Computed values

compound; system; method; result
RuCl₄ + (CH₃)₃CNH₂ → Ru((CH₃)₃CNH)Cl₃ + HCl (protonolysis, gas phase); -; ωB97X-D3(BJ); "new Ru–N bond length in the first product 1.77 Å; Ru-N Mayer BO (bond formed, product 1) 1.36; q_Ru (Hirshfeld, product 1) 0.50 e; length of the newly formed H–Cl bond in the second product 1.28 Å; Mayer bond order of the second product's new hydrogen–chlorine bond 0.99"
the transition state of the gas-phase ligand exchange Ru(Me-amd)2(CO)2 + SiH(CH3)3 → RuH(Me-amd)(CO)2 + Si(CH3)3(N(C(CH3)(NCH3))(CH3)); "singlet path; Me-amd: N,N'-dimethylacetamidinate"; ωB97X-D3(BJ); "bond-breaking Ru···N distance 2.10 Å; Mayer bond order of the breaking Ru–N bond 0.85; bond-breaking Si···H distance 1.80 Å; Mayer bond order of the breaking Si–H bond 0.33; distance between the Ru and H atoms of the bond being made 1.62 Å; forming-bond Ru-H Mayer BO 0.56"